When the gas-phase ligand exchange Pt(MeCp)(CH3)3 + Al(CH3)2Cl → Pt(MeCp)(CH3)2Cl + Al(CH3)3 is calculated with transition-state theory with Eckart tunneling on r²SCAN-D4//ωB97X-D3(BJ) (remark: not checked against measurements), the log10 of the bimolecular rate constant in cm³/(molecule·s) at 100 °C (high-pressure limit) is -25.9, the log10 of the bimolecular rate constant in cm³/(molecule·s) at 200 °C (high-pressure limit) is -23.8, the log10 of the bimolecular rate constant in cm³/(molecule·s) at 300 °C (high-pressure limit) is -22.4 and the log10 of the bimolecular rate constant in cm³/(molecule·s) at 400 °C (high-pressure limit) is -21.4.
We ran transition-state theory with Eckart tunneling on r²SCAN-D4//ωB97X-D3(BJ) on the gas-phase reaction Hf(MeCp)2(CH3)2 + HOSiH2OSiH2OH → Hf(OSiH2OSiH2OH)(MeCp)(CH3)2 + MeCpH (path: direct proton transfer from the second OH; second reactant: a molecular model of a pair of neighbouring silanols; surface modeled: silica; MeCpH: 1-methylcyclopentadiene) (remark: not checked against measurements; part of the path wasn't followed, so the barrier may be higher) and found that its log10 of the bimolecular rate constant in cm³/(molecule·s) at 100 °C (high-pressure limit) is -25.8, its log10 of the bimolecular rate constant in cm³/(molecule·s) at 200 °C (high-pressure limit) is -24.1, its log10 of the bimolecular rate constant in cm³/(molecule·s) at 300 °C (high-pressure limit) is -22.9 and its log10 of the bimolecular rate constant in cm³/(molecule·s) at 400 °C (high-pressure limit) is -22.1.
We ran transition-state theory with Eckart tunneling on CCSD(T)//ωB97X-D3(BJ) on the gas-phase formation of MoO₂ClI and SiH₂ClI from MoO₂Cl₂ and SiH₂I₂ via ligand exchange (remark: not checked against measurements; its basis overbinds saddles with such heavy atoms, so the barrier is probably too low) and found that its log10 of the bimolecular rate constant in cm³/(molecule·s) at 100 °C (high-pressure limit) is -27.6, its log10 of the bimolecular rate constant in cm³/(molecule·s) at 200 °C (high-pressure limit) is -25.0, its log10 of the bimolecular rate constant in cm³/(molecule·s) at 300 °C (high-pressure limit) is -23.3 and its log10 of the bimolecular rate constant in cm³/(molecule·s) at 400 °C (high-pressure limit) is -22.1.
When the gas-phase ligand exchange Rh(C2H4)2Cp + AlH3 → RhH(C2H4)2 + AlH2Cp is calculated with transition-state theory with Eckart tunneling on PW6B95-D3(BJ)//ωB97X-D3(BJ) (remark: not checked against measurements), the log10 of the bimolecular rate constant in cm³/(molecule·s) at 100 °C (high-pressure limit) is -17.7, the log10 of the bimolecular rate constant in cm³/(molecule·s) at 200 °C (high-pressure limit) is -16.0, the log10 of the bimolecular rate constant in cm³/(molecule·s) at 300 °C (high-pressure limit) is -15.5 and the log10 of the bimolecular rate constant in cm³/(molecule·s) at 400 °C (high-pressure limit) is -15.2.
We ran transition-state theory with Eckart tunneling on PBE0-D3(BJ)//ωB97X-D3(BJ) on the gas-phase reaction HfCpCl3 + cyclo[NHSiH2NHSiH2] → Hf(NHSiH2NHSiH2(cyclo[CHCHCHCHCH]))Cl3 (second reactant: a molecular model of a silazane ring of two Si; surface modeled: silicon nitride) (remark: not checked against measurements; another of the model's groups binds in the highest saddle, which may lie too low; a structure keeps a stray imaginary mode) and found that its log10 of the bimolecular rate constant in cm³/(molecule·s) at 100 °C (high-pressure limit) is -26.5, its log10 of the bimolecular rate constant in cm³/(molecule·s) at 200 °C (high-pressure limit) is -24.4, its log10 of the bimolecular rate constant in cm³/(molecule·s) at 300 °C (high-pressure limit) is -23.0 and its log10 of the bimolecular rate constant in cm³/(molecule·s) at 400 °C (high-pressure limit) is -22.0.
We ran transition-state theory with Eckart tunneling on PBE0-D3(BJ)//ωB97X-D3(BJ) on the vapor-phase oxidative addition (OA) step Pt(CH₃)₂(CO) + HCl → PtH(CH₃)₂Cl(CO) (remark: the same calculation in ωB97M-V missed its lab check on rates; overstated, as the saddle lies below the reactants; may be far slower at low pressure) and found that its log10 of the bimolecular rate constant in cm³/(molecule·s) at 100 °C (high-pressure limit) is -12.7, its log10 of the bimolecular rate constant in cm³/(molecule·s) at 200 °C (high-pressure limit) is -12.7, its log10 of the bimolecular rate constant in cm³/(molecule·s) at 300 °C (high-pressure limit) is -12.8 and its log10 of the bimolecular rate constant in cm³/(molecule·s) at 400 °C (high-pressure limit) is -12.7.
When the gas-phase reaction WCl5 + Si(OOH)(OSiH3)3 → W(OOSi(OSiH3)3)Cl4 + HCl (second reactant: a molecular model of a hydroperoxide; surface modeled: silica) is calculated with transition-state theory with Eckart tunneling on PW6B95-D3(BJ)//ωB97X-D3(BJ) (remark: not checked against measurements; strong spin-orbit coupling is left out), the log10 of the bimolecular rate constant in cm³/(molecule·s) at 100 °C (high-pressure limit) is -17.2, the log10 of the bimolecular rate constant in cm³/(molecule·s) at 200 °C (high-pressure limit) is -17.0, the log10 of the bimolecular rate constant in cm³/(molecule·s) at 300 °C (high-pressure limit) is -16.9 and the log10 of the bimolecular rate constant in cm³/(molecule·s) at 400 °C (high-pressure limit) is -16.8.
When the gas-phase reaction Si(CH3)3(OCH3) + B(OH)(OSiH3)2 → Si(CH3)3(OB(OSiH3)2) + CH3OH (second reactant: a molecular model of boron's hydroxyl; surface modeled: silica) is calculated with transition-state theory with Eckart tunneling on ωB97M-V//ωB97X-D3(BJ) (remark: not checked against measurements), the log10 of the bimolecular rate constant in cm³/(molecule·s) at 100 °C (high-pressure limit) is -31.4, the log10 of the bimolecular rate constant in cm³/(molecule·s) at 200 °C (high-pressure limit) is -28.3, the log10 of the bimolecular rate constant in cm³/(molecule·s) at 300 °C (high-pressure limit) is -26.2 and the log10 of the bimolecular rate constant in cm³/(molecule·s) at 400 °C (high-pressure limit) is -24.7.
When the gas-phase silylation BCl3 + Si2Cl6 → BCl2SiCl3 + SiCl4 is calculated with transition-state theory with Eckart tunneling on ωB97M-V//ωB97X-D3(BJ) (remark: not checked against measurements), the log10 of the bimolecular rate constant in cm³/(molecule·s) at 100 °C (high-pressure limit) is -49.1, the log10 of the bimolecular rate constant in cm³/(molecule·s) at 200 °C (high-pressure limit) is -42.0, the log10 of the bimolecular rate constant in cm³/(molecule·s) at 300 °C (high-pressure limit) is -37.3 and the log10 of the bimolecular rate constant in cm³/(molecule·s) at 400 °C (high-pressure limit) is -33.9.
We ran transition-state theory with Eckart tunneling on r²SCAN-D4//ωB97X-D3(BJ) on the gas-phase ligand exchange RhCl(CO)2 + BH3 → RhH(CO)2 + BH2Cl (remark: not checked against measurements; in ωB97M-V at 300 °C it's limited by collisions, so only an upper bound; overstated, as the saddle lies below the reactants; the pair may be trapped as a complex) and found that its log10 of the bimolecular rate constant in cm³/(molecule·s) at 100 °C (high-pressure limit) is -9.2, its log10 of the bimolecular rate constant in cm³/(molecule·s) at 200 °C (high-pressure limit) is -9.2, its log10 of the bimolecular rate constant in cm³/(molecule·s) at 300 °C (high-pressure limit) is -9.1 and its log10 of the bimolecular rate constant in cm³/(molecule·s) at 400 °C (high-pressure limit) is -9.1.
We ran transition-state theory with Eckart tunneling on r²SCAN-D4//ωB97X-D3(BJ) on the gas-phase reaction HfCpCl3 + Si(OH)(OSiH3)3 → Hf(OSi(OSiH3)3)Cl3 + CpH (second reactant: a molecular model of a lone silanol; surface modeled: silica) (remark: not checked against measurements; another of the model's groups binds in the highest saddle, which may lie too low) and found that its log10 of the bimolecular rate constant in cm³/(molecule·s) at 100 °C (high-pressure limit) is -23.5, its log10 of the bimolecular rate constant in cm³/(molecule·s) at 200 °C (high-pressure limit) is -22.5, its log10 of the bimolecular rate constant in cm³/(molecule·s) at 300 °C (high-pressure limit) is -21.8 and its log10 of the bimolecular rate constant in cm³/(molecule·s) at 400 °C (high-pressure limit) is -21.2.
When the gas-phase protolysis Ru(C2H5)Cp(CO)2 + CH3OH → Ru(CH3O)Cp(CO)2 + C2H6 is calculated with transition-state theory with Eckart tunneling on PBE0-D3(BJ)//ωB97X-D3(BJ) (remark: the same calculation in ωB97M-V missed its lab check on rates), the log10 of the bimolecular rate constant in cm³/(molecule·s) at 100 °C (high-pressure limit) is -42.5, the log10 of the bimolecular rate constant in cm³/(molecule·s) at 200 °C (high-pressure limit) is -36.7, the log10 of the bimolecular rate constant in cm³/(molecule·s) at 300 °C (high-pressure limit) is -32.8 and the log10 of the bimolecular rate constant in cm³/(molecule·s) at 400 °C (high-pressure limit) is -30.1.